DFT results

According to RPBE ΔSCF on r²SCAN+rVV10 geometries, a Si atom (in a molecule with no bond to the surface; bonded to N and 3 C) of intact adsorbed SiMe3(NMe2) on 1 ML H(fcc)/Ru(0001) (adsorbed at a surface density of 0.99 × 10¹⁴ per cm²) (remark: its lab check passed, but had no case like this; the hole is probably overscreened in this small cell) has a Si 2p3/2 binding energy (referenced to the Fermi level, calibrated to one measured line) of 100.22 eV.
At the PBEsol ΔSCF on r²SCAN+rVV10 geometries level, a Si atom (in Cl5Si2; bonded to 2 Cl and Si, and to O of the surface) of the adsorbed product of the step O-H* + Si2Cl6 → O-Si(SiCl3)Cl2* + HCl (SiCl3 = trichlorosilyl) on Ge(100)-(2×1), with one OH and one H on each dimer, and every OH on the same side of the row (coverage 0.78 per nm²) (remark: its lab check passed, but had no case like this; the product may have lower forms) shows a BE(Si 2p3/2) relative to E_vac of the surface prior to adsorption (single-line experimental calibration) of 107.09 eV.
According to r²SCAN ΔSCF on r²SCAN+rVV10 geometries, a surface Si atom (bonded to 3 N, and to Ru of the adsorbate; 0.2 Å below the adsorbate-free surface's top heavy atom) beside intact adsorbed Ru(EtCp)2 on β-Si3N4 (0001) surface without adsorbates (adsorbed at a surface density of 0.67 × 10¹⁴ per cm²) (remark: its lab check passed, but had no case like this; the surface is metastable, as it has a lower form; partly dissociated, with a bond stretched by over 18%) has a BE(Si 2p3/2) relative to E_vac of the surface prior to adsorption (single-line experimental calibration) of 106.30 eV, a Si 2p3/2 binding energy shift relative to the substrate peak of -0.51 eV, an initial-state Si 2p3/2 chemical shift referenced to the substrate signal of -0.06 eV and a Si 2p3/2 final-state shift vs. the substrate line of -0.45 eV.
At the PBEsol ΔSCF on r²SCAN+rVV10 geometries level, a Si atom (bonded to 3 C and N) of intact adsorbed SiMe3(NMe2) on bare Si0.5Ge0.5(100), with buckled dimers (p(2×2)) (coverage 0.82 per nm²) (remark: its lab check passed, but had no case like this; one random arrangement of the alloy) shows a BE(Si 2p3/2) relative to E_vac of the surface prior to adsorption (single-line experimental calibration) of 106.49 eV and a Si 2p3/2 binding energy shift relative to the substrate peak of 2.19 eV.
At the PBEsol ΔSCF on r²SCAN+rVV10 geometries level, a Si atom (bonded to 3 H and N) of intact adsorbed SiH3(NMe2) on p(2×2)-O/Ir(111) (0.25 ML, fcc hollow) (adsorbed at a surface density of 0.98 × 10¹⁴ per cm²) (remark: its lab check passed, but had no case like this; at best metastable, as a reacted form is lower) shows a Si 2p3/2 binding energy (referenced to the Fermi level, calibrated to one measured line) of 100.56 eV.
According to PBEsol ΔSCF on r²SCAN+rVV10 geometries, a surface Si atom (bonded to 3 Co and 3 Si, and to Ta of the adsorbate; level with the adsorbate-free surface's top heavy atom) beside intact adsorbed TaF5 on pristine CoSi2(111) terminated by a complete Si–Co–Si triple layer (adsorbed at a surface density of 0.91 × 10¹⁴ per cm²) (remark: its lab check passed, but had no case like this; partly dissociated, with a bond stretched by over 18%) has a Si 2p3/2 binding energy (referenced to the Fermi level, calibrated to one measured line) of 98.92 eV and a Si 2p3/2 binding energy shift relative to the substrate peak of -0.66 eV.
According to r²SCAN ΔSCF on r²SCAN+rVV10 geometries, a Si atom (in H2ISi; bonded to 2 H and I, and to N of the surface) of reacted SiH2I2 (split into H2ISi (on N) and I (with no bond to the surface)) on NH2/H-terminated Si(100)-(2×1) (one of each per dimer, all NH2 on the same side of the dimer row) (adsorbed at a surface density of 0.85 × 10¹⁴ per cm²) (remark: its lab check passed, but had no case like this; other products may be lower) has a BE(Si 2p3/2) relative to E_vac of the surface prior to adsorption (single-line experimental calibration) of 106.35 eV, a Si 2p3/2 binding energy shift relative to the substrate peak of 3.10 eV, an initial-state Si 2p3/2 chemical shift referenced to the substrate signal of 1.79 eV and a Si 2p3/2 final-state shift vs. the substrate line of 1.31 eV.
At the RPBE ΔSCF on r²SCAN+rVV10 geometries level, a Si atom (in C3H9Si; bonded to 3 C, and to Si of the surface) of reacted SiMe3(NHSiMe3) (split into C3H9Si (on Si) and C3H10NSi (on Si)) on pristine (010) facet of Pnma NiSi (smallest lattice constant b) (adsorbed at a surface density of 0.44 × 10¹⁴ per cm²) (remark: its lab check passed, but had no case like this; the thin slab distorts; the surface is metastable, as it has a lower form; other products may be lower) shows a Si 2p3/2 binding energy (referenced to the Fermi level, calibrated to one measured line) of 99.63 eV and a Si 2p3/2 binding energy shift relative to the substrate peak of -0.05 eV.
At the HSE06 ΔSCF on r²SCAN+rVV10 geometries level, a surface Si atom (bonded to 2 O and N, and to C of the adsorbate; 1.7 Å below the adsorbate-free surface's top heavy atom) beside reacted CO (turned into CH2NO (with NH2 from the slab, on Si)) on amorphous Si2N2O with 1.7 NH2, 3.4 OH and 3.4 NH per nm² (coverage 0.85 per nm²) (remark: its lab check passed, but had no case like this; one small patch, and a learned potential made the glass; the surface is metastable, as it has a lower form; other products may be lower) shows a BE(Si 2p3/2) relative to E_vac of the surface prior to adsorption (single-line experimental calibration) of 106.94 eV and a Si 2p3/2 binding energy shift relative to the substrate peak of 0.24 eV.
According to r²SCAN ΔSCF on r²SCAN+rVV10 geometries, a Si atom (bonded to 2 Cl, and to O of the surface) of intact adsorbed SiCl2 on TMS-functionalized α-cristobalite SiO2(101) with 2.4 O-TMS and 2.4 OH per nm² (adsorbed at a surface density of 0.61 × 10¹⁴ per cm²) (remark: its lab check passed, but had no case like this; one of several forms of this termination; at best metastable, as a reacted form is lower) has a BE(Si 2p3/2) relative to E_vac of the surface prior to adsorption (single-line experimental calibration) of 106.97 eV, a Si 2p3/2 binding energy shift relative to the substrate peak of -0.87 eV, an initial-state Si 2p3/2 chemical shift referenced to the substrate signal of -0.47 eV and a Si 2p3/2 final-state shift vs. the substrate line of -0.40 eV.
According to RPBE ΔSCF on r²SCAN+rVV10 geometries, a Si atom (in ClSi; bonded to Cl, and to 3 Pd of the surface) of reacted Si2Cl6 (split into Cl3Si (on Pd), 2 × Cl (on Pd) and ClSi (on Pd)) on bare Pd(111) (coverage 0.95 per nm²) (remark: its lab check passed, but had no case like this; other products may be lower) has a Si 2p3/2 binding energy (referenced to the Fermi level, calibrated to one measured line) of 100.02 eV.
According to r²SCAN ΔSCF on r²SCAN+rVV10 geometries, a Si atom (in a molecule with no bond to the surface; bonded to 3 H and N) of intact adsorbed SiH3(NiPr2) on amorphous InGaZnO4 with 6.9 OH per nm² (coverage 0.86 per nm²) (remark: its lab check passed, but had no case like this; one small patch, and a learned potential made the glass; the surface is metastable, as it has a lower form) has a BE(Si 2p3/2) relative to E_vac of the surface prior to adsorption (single-line experimental calibration) of 105.71 eV.